Calculated properties

We ran r2SCAN on tetragonal Ag4 Au1 Ba5 [#123] and found that its volume is 33.5 Å³/atom.
We ran PET-MAD-S 1.6 (machine-learned potential) on monoclinic Mo2 Pt5 Rh2(1 0 0) [#12] (8.2 Å slab) and found that its specific surface energy is 2.27 J/m^2.
When a substitutional antimony impurity at the silicon site in hexagonal C2 Si1 Ti2 W1 [#194] (1 of 8 replaced) is calculated with HSEsol, the electronic DOS in a window of about ±0.4 eV centered on the Fermi energy is 0.344 states/eV per atom.
When monoclinic As3 In8 P1 Sb4 [#6] is calculated with r2SCAN, the cell length a is 6.289 angstrom, the lattice parameter b is 4.458 angstrom and the c is 17.89 angstrom.
We ran r2SCAN on Ca2Sn2SeS3 [I4/mmm] and found that its theoretical energy band gap is 0.00 eV.
We ran HSE06@PBE on WZ AlAs(11-20) (10.0 Å slab) and found that its theoretical lowest direct band-gap energy E_dir is 2.532 eV. As measured, bulk AlAs (zincblende, F-43m) has a smallest direct gap of 3.03 eV (300 K, excitonic gap, high impurity content, photoluminescence).
When trigonal Ir1 La1 O6 Rh1 [#149] is calculated with SOGGA (remark: not the ground state), the ΔE_f is -1.52 eV/atom.
When a neutral arsenic vacancy (site 2 of 5) in triclinic As5 Ga2 In6 P3 [#1] (32-atom supercell, referenced to the pure elements) is calculated with PET-OMat-S (machine-learned potential), the defect formation energy is 1.99 eV.
We ran r2SCAN on a substitutional ruthenium impurity at the tantalum site in tetragonal Si1 Ta2 [#140] (1 of 16 replaced) and found that its substitutional energy is 0.45 eV.
When a substitutional zinc impurity at the silicon site (site 1 of 2) in alpha-Si3N4 [#159] (1 of 12 replaced) is calculated with PBEsol (remark: doubtful: the moment doesn't fit the electron count, so bands are partly filled on this k-mesh), the M_tot per cell is 1.53 μ_B and the largest atomic spin magnetic moment is 0.290 μ_B.
We ran HISS on D019 Ti3Sn(10-11) (10.3 Å slab) and found that its theoretical energy band gap is 0.00 eV.
We ran HSE06 on orthorhombic Al1 Au2 Zn2(1 0 0) [#36] (8.7 Å slab) and found that its theoretical energy band gap is 0.00 eV.